DFT results

r2SCAN run on NiHf₂C(110) (Cmcm), 16.4 Å thick layer finished: density of electronic states g(E) within roughly 0.2 eV on either side of the Fermi level = 0.518 states/eV per atom
r2SCAN run on Ga₂Mn₂Si, thin (0001)-oriented layer, approximately 10 Å thick, indexed in the ordered unit cell, with In on the outermost Ga sites finished: density of electronic states g(E) within roughly 0.2 eV on either side of the Fermi level = 0.575 states/eV per atom, spin polarization near the Fermi level = -43.39 %, largest local spin magnetic moment μ_spin = 3.094 μ_B
HSE06 run on CuNiTa(11-20) (P-6m2), 6.2 Å thick layer (remark: doubtful: the k-mesh, or the interpolation on it, may be too coarse) finished: density of electronic states g(E) within roughly 0.2 eV on either side of the Fermi level = 0.577 states/eV per atom
PBEsol run on AlLa₂Si, thin (110)-oriented layer, ≈10-Å-thick layer, indices in the ordered crystal's lattice basis finished: density of electronic states g(E) within roughly 0.2 eV on either side of the Fermi level = 0.743 states/eV per atom
HSE06 run on Sc5NiAg4 (P4/mmm), (110) surface, 4.6 Å film finished: density of electronic states g(E) within roughly 0.2 eV on either side of the Fermi level = 0.762 states/eV per atom
HSE06 run on IrB3 (P63/mmc) finished: density of electronic states g(E) within roughly 0.2 eV on either side of the Fermi level = 0.316 states/eV per atom
HSE06 run on Al₂Sc₂La(100) (P4/mbm), 17.0 Å thick layer finished: density of electronic states g(E) within roughly 0.2 eV on either side of the Fermi level = 0.623 states/eV per atom
HSE03 run on Fe5Pt4Pd (P4/mmm), (101) surface, 10.6 Å film finished: density of electronic states g(E) within roughly 0.2 eV on either side of the Fermi level = 0.398 states/eV per atom, spin polarization near the Fermi level = -37.36 %, largest local spin magnetic moment μ_spin = 3.641 μ_B
HISS run on In₄PdLa(110) (Cmcm), 8.8 Å thick layer finished: density of electronic states g(E) within roughly 0.2 eV on either side of the Fermi level = 0.522 states/eV per atom
PBEsol run on Ga₃Co(100) (P4₂/mnm), 12.4 Å thick layer finished: density of electronic states g(E) within roughly 0.2 eV on either side of the Fermi level = 0.532 states/eV per atom
HSE06 run on MoPd3 (R-3m) finished: density of electronic states g(E) within roughly 0.2 eV on either side of the Fermi level = 0.737 states/eV per atom, average Fermi velocity = 5.457 10⁵ m/s
HISS run on Ag₅MgSr(100) (I-4m2), 3.6 Å thick layer finished: density of electronic states g(E) within roughly 0.2 eV on either side of the Fermi level = 0.305 states/eV per atom
PBEsol run on TiTaW2 (F-43m), (110) surface, 4.5 Å film finished: density of electronic states g(E) within roughly 0.2 eV on either side of the Fermi level = 1.374 states/eV per atom
HSE12 run on Mo₄NbTa₂Ti(11-20) (R-3m), 9.0 Å thick layer finished: density of electronic states g(E) within roughly 0.2 eV on either side of the Fermi level = 0.565 states/eV per atom
BEEF-vdW run on GaPt₂La (P6₃/mmc) finished: density of electronic states g(E) within roughly 0.2 eV on either side of the Fermi level = 0.478 states/eV per atom
HISS run on SmRh2Ge2 (I4/mmm) finished: density of electronic states g(E) within roughly 0.2 eV on either side of the Fermi level = 0.269 states/eV per atom, spin polarization near the Fermi level = 22.77 %, largest local spin magnetic moment μ_spin = 5.860 μ_B